SiO2/4H-SiC(11-20), C atom (bonded to 4 Si at 1.75 to 1.93 Å; 1.7 Å from the defect's centre; 2.3 Å into the 4H-SiC from the interface) at a Si dangling bond (backed by three C) (charge +1; 1.1 Å into the 4H-SiC from the interface) in a stack | PBEsol ΔSCF on HSE06 geometries (remark: atoms' shifts narrowly missed their lab check; one small model of the interface) | core-level C 1s binding-energy shift (relative to the mean line inside the 4H-SiC without the defect): 0.88 eV | initial-state part of the C 1s shift (relative to the mean line inside the 4H-SiC without the defect): 0.83 eV | final-state (screening) part of the C 1s shift (relative to the mean line inside the 4H-SiC without the defect): 0.05 eV
hydroxylated (101) face of α-cristobalite (SiO2) bearing 4.9 Q³ silanols per nm², etch step (*O)3Si(SH) + HF(g) → (*O)3SiF + H2S(g) (HF replacing SH), cell area 1.63 nm² | rev-vdW-DF2//r²SCAN+rVV10 (remark: not checked against measurements) | adsorption energy before reaction (negative if bound): -0.49 eV | reaction energy (from the separated reactants to the separated products): -0.62 eV | reaction energy (from the separated reactants to the separated products, at the best site found): -0.72 eV | reaction energy (from the separated reactants to the adsorbed products, before desorption): -0.87 eV | desorption energy of the gaseous product: 0.25 eV
the reaction Hf(NH2)Cl* → Hf(NH2)* + Cl* on Hf/N-terminated HfN(100) | optB88-vdW//rev-vdW-DF2 (remark: the same calculation in rev-vdW-DF2 missed its lab check; the program warned about an electronic state) | activation barrier from the adsorbed reactant: 1.10 eV
bare, unpassivated NiSi(010) (space group No. 62, Pnma setting, b shortest), C atom (in C8H13Pt; bonded to H, 2 C and Pt; one of 4 alike) of reacted Pt(MeCp)Me3 (split into C8H13Pt (on Si) and CH3 (on Si)), areal coverage of 0.89 per square nanometer | r²SCAN ΔSCF on r²SCAN+rVV10 geometries (remark: not checked against measurements; the thin slab distorts; the surface is metastable, as it has a lower form; other products may be lower; the hole is probably overscreened in this small cell; a charge-transfer final state, so the main line may lie higher) | core-level C 1s binding-energy shift (relative to C bonded to H, 2 C and Pt in gaseous Pt(MeCp)Me3, 1.43, 1.43 and 2.33 Å from its heavy neighbours, after adding the adsorbate-free surface's work function): -0.58 eV | final-state (screening) part of the C 1s shift (relative to C bonded to H, 2 C and Pt in gaseous Pt(MeCp)Me3, 1.43, 1.43 and 2.33 Å from its heavy neighbours, after adding the adsorbate-free surface's work function): -1.72 eV
the gas-phase dissociative ionization e⁻ + GeMe3(CH2tBu) → GeMe3⁺ + CH2tBu + 2 e⁻ | ωB97M-V//ωB97X-D3(BJ) (remark: not checked against measurements) | thermochemical threshold energy at 0 K: 9.56 eV
the reaction COH* → CO* + H* on Ni-terminated δ-Ni2Si(100) (axes b < a < c) | RPBE//rev-vdW-DF2 (remark: not checked against measurements) | reaction energy (each species adsorbed separately): -1.72 eV
amorphous HfO2 surface with OH at an areal density of 6.7 nm⁻², F atom (bonded to W, and to Hf of the surface) of intact adsorbed WF6, areal coverage of 0.84 per square nanometer | r²SCAN ΔSCF on r²SCAN+rVV10 geometries (remark: not checked against measurements; one small patch, and a learned potential made the glass; partly dissociated, with a bond stretched by over 18%; a bond of the surface opens) | core-level F 1s binding-energy shift (relative to F bonded to W in gaseous WF6): -4.01 eV | initial-state part of the F 1s shift (relative to F bonded to W in gaseous WF6): -2.73 eV | final-state (screening) part of the F 1s shift (relative to F bonded to W in gaseous WF6): -1.28 eV
hydroxylated hexagonal La2O3(0001), with 10.0 OH per nm², O atom (in CH3O3S; bonded to S, and to 2 La of the surface; accepting an H bond from O) of the adsorbed product of the step OH* + MeSO3H → O3SMe* + H2O, coverage 0.83 per nm² | r²SCAN ΔSCF on r²SCAN+rVV10 geometries (remark: not checked against measurements; one of several forms of this termination; the surface is metastable, as it has a lower form; the product may have lower forms; a little less sure, as it converged slowly) | core-level O 1s binding-energy shift (relative to O bonded to S in gaseous MeSO3H): -2.26 eV | final-state (screening) part of the O 1s shift (relative to O bonded to S in gaseous MeSO3H): -1.69 eV